DFT results

Formula, Space group, Case, Theory, Result, experiment
AgTe, "Pbca, no. 61", -, r²SCAN+rVV10, shear elastic modulus 13 GPa; tensile modulus 36 GPa, -
Ac3Sb2S2, I213, -, r2SCAN meta-GGA, transport spin polarisation P_t (negative for minority spin) 2 %; smallest principal plasma frequency 2.18 eV; maximum plasma frequency over all directions 2.18 eV; resistivity–mean free path product 39.4 10⁻¹⁶ Ω m²; ρ_0λ along the optimal transport axis 39.4 10⁻¹⁶ Ω m²; ρλ figure of merit along the least favorable axis 39.4 10⁻¹⁶ Ω m², -
ordered CaTa0.5Nb0.5O2F, "Pma2, no. 28", temperature: 300, Boltzmann equation in the hybrid HSE06, "mean phonon thermal conductivity at 300 K from Boltzmann transport with the HSE06 hybrid functional 10.53 W/mK; lattice thermal conductivity along the least conductive direction at 300 K (BTE, HSE06) 2.64 W/mK; ratio of κ_L along the most conductive direction to that along the least conductive at 300 K (Boltzmann transport, HSE06) 5.73; average phonon broadening relative to mode frequency at 300 K from the BTE with the HSE06 hybrid functional 1.02 %; coherence fraction κ_C/κ_L at 300 K (HSE06, BTE) 6.56 %", -
ordered W0.5Mo0.5Se2, "P-6m2, no. 187", -, r²SCAN+rVV10, atomic volume 21 Å³/atom, -
Al2ZnSiN4, "Pmn21, no. 31", "temperature: 300, grain: 20", r2SCAN meta-GGA, "largest eigenvalue of κ_lat (r2SCAN, phonon BTE, T = 300 K) 74.45 W/mK; direction-averaged phonon thermal conductivity of the isotopically pure crystal at 300 K from the Boltzmann transport equation with r2SCAN 70.69 W/mK; four-phonon scattering fraction for heat-carrying modes at 300 K from the Boltzmann transport equation with r2SCAN 2.5 %; MFP below which phonons contribute 50% of κ_lat at 300 K (r²SCAN, BTE) 595.4 nm; BTE-calculated LTC along the a axis at 300 K using r2SCAN 69.94 W/mK; κ_L along b at 300 K (r2SCAN, phonon BTE) 60.29 W/mK", -
Lu3As2Se, "Immm, no. 71", spin-orbit: if heavy, "the bands' velocities (r²SCAN, with PBEsol's spin-orbit correction)", "ω_p (r2SCAN + SOC correction, if any) 4.53 eV", -
CsBeB3O6, Pna21, -, r2SCAN meta-GGA, atomic volume 13 Å³/atom, -
ordered In0.5Al0.5Sb, "P-4m2, no. 115", temperature: 300, r²SCAN+rVV10, lattice thermal conductivity along [001] at 300 K obtained by solving the BTE with r2SCAN force constants 13.17 W/mK, -
diamond cubic Si, -, -, r2SCAN meta-GGA, "r²SCAN fraction of the positive part of CTE(300 K) compensated by modes with γ_i < 0 28 %; mean linear thermal expansion coefficient at 300 K within the full quasi-harmonic approximation (r2SCAN) 2.9 ×10⁻⁶ K⁻¹; maximum directional CTE α_max (r2SCAN, 300 K) 2.9 ×10⁻⁶ K⁻¹; min. directional CLTE (r2SCAN, 300 K) 2.9 ×10⁻⁶ K⁻¹; spread in linear thermal expansivity among the three axes at 300 K calculated with r2SCAN 0.0 ×10⁻⁶ K⁻¹", "linear thermal expansion coefficient = 2.7 10⁻⁶/K (polycrystal, 298 K, polysilicon)"
Hg2PoTe, "P2/m, no. 10", -, r²SCAN+rVV10, magnetization M 0.0 μ_B/atom, -
W3Y2O12, "Pba2, no. 32", -, r2SCAN meta-GGA, shear elastic modulus 32 GPa; tensile modulus 79 GPa, -
OsW2N (0001) surface, "P-6m2, no. 187", -, r2SCAN meta-GGA, surface formation energy 2.7 J/m², -
TaF3, "Pm-3m, no. 221", -, G0W0 from r²SCAN, inelastic lifetime τ of 2 eV electrons in the G0W0 approximation 1.2 fs; mean free path for inelastic scattering of 2 eV electrons at the G0W0 level 0.4 nm; mean free path for inelastic scattering of 5 eV electrons at the G0W0 level 0.2 nm, -
Al7Be, "Fm-3m, no. 225", -, r2SCAN meta-GGA, E_f 0.1 eV/atom, -
V3Al2FeO12, "C2/m, no. 12", -, r²SCAN+U, magnetization M 0.0 μ_B/atom, -
InCdMgAsSe2 (11-20) surface, "P63mc, no. 186", -, r2SCAN meta-GGA, E_vac − E_VBM 5.7 eV, -